First-principles data

Crystal, Symmetry, Functional, Result
Li2Sc2TiS6, C2/m, r²SCAN, mean Bader basin volume (Li) 3.7 Å³; mean Bader basin volume (Sc) 9.8 Å³; mean Bader basin volume (Ti) 8.9 Å³; mean Bader basin volume (S) 28.6 Å³
Cs2Ta3Cl9, "C2/m, No. 12", r2SCAN+rVV10, mean Bader basin volume (Cs) 37.2 Å³; mean Bader basin volume (Ta) 13.8 Å³; mean Bader basin volume (Cl) 29.2 Å³
Cs2SbBr5, "I4mm, No. 107", r2SCAN+rVV10, mean Bader basin volume (Cs) 38.5 Å³; mean Bader basin volume (Sb) 24.6 Å³; mean Bader basin volume (Br) 39.4 Å³
MnPd3Pt2, "Cmmm, No. 65", r²SCAN, mean Bader basin volume (Mn) 10.2 Å³; mean Bader basin volume (Pd) 14.9 Å³; mean Bader basin volume (Pt) 17.3 Å³
cadmium phosphate, "P2_1/c, No. 14", r²SCAN, mean Bader basin volume (Cd) 15.3 Å³; mean Bader basin volume (P) 2.8 Å³; mean Bader basin volume (O) 15.0 Å³
Ti4Pd3Au2, "C2/m, No. 12", r²SCAN, mean Bader basin volume (Ti) 10.7 Å³; mean Bader basin volume (Pd) 18.8 Å³; mean Bader basin volume (Au) 21.9 Å³
K2HgZnF6, "Fm-3m, No. 225", r²SCAN, mean Bader basin volume (K) 20.1 Å³; mean Bader basin volume (Hg) 17.2 Å³; mean Bader basin volume (Zn) 8.2 Å³; mean Bader basin volume (F) 15.1 Å³
ScMg3Rh3, "Cmmm, No. 65", r²SCAN, mean Bader basin volume (Sc) 11.6 Å³; mean Bader basin volume (Mg) 6.8 Å³; mean Bader basin volume (Rh) 29.8 Å³
CdZn4Te5, "P3m1, No. 156", r2SCAN+rVV10, mean Bader basin volume (Cd) 23.4 Å³; mean Bader basin volume (Zn) 17.0 Å³; mean Bader basin volume (Te) 40.4 Å³
CsNbO(P2O7), "P2_1/c, No. 14", r²SCAN, mean Bader basin volume (Cs) 37.6 Å³; mean Bader basin volume (Nb) 9.3 Å³; mean Bader basin volume (P) 2.8 Å³; mean Bader basin volume (O) 17.1 Å³
Sr2PtZn3, "Fmmm, No. 69", r²SCAN, mean Bader basin volume (Sr) 19.9 Å³; mean Bader basin volume (Pt) 33.3 Å³; mean Bader basin volume (Zn) 23.9 Å³
Ta2PdSe2S4, "C2/m, No. 12", r2SCAN+rVV10, mean Bader basin volume (Pd) 17.9 Å³; mean Bader basin volume (Ta) 12.1 Å³; mean Bader basin volume (Se) 25.2 Å³; mean Bader basin volume (S) 23.5 Å³
Cs2AgMnCl5, "Cmc2_1, No. 36", r2SCAN+U+rVV10, mean Bader basin volume (Cs) 36.5 Å³; mean Bader basin volume (Ag) 21.7 Å³; mean Bader basin volume (Mn) 12.8 Å³; mean Bader basin volume (Cl) 32.2 Å³
Yb4Ni2C5, "Pmm2, No. 25", r²SCAN, mean Bader basin volume (Yb) 14.3 Å³; mean Bader basin volume (Ni) 14.0 Å³; mean Bader basin volume (C) 13.3 Å³
KCm(NH2)4, "C2/c, No. 15", r²SCAN, mean Bader basin volume (K) 21.2 Å³; mean Bader basin volume (Cm) 19.0 Å³; mean Bader basin volume (N) 19.4 Å³; mean Bader basin volume (H) 5.3 Å³
La2AuAl, "P4/mmm, No. 123", r²SCAN, mean Bader basin volume (La) 24.2 Å³; mean Bader basin volume (Au) 30.6 Å³; mean Bader basin volume (Al) 30.4 Å³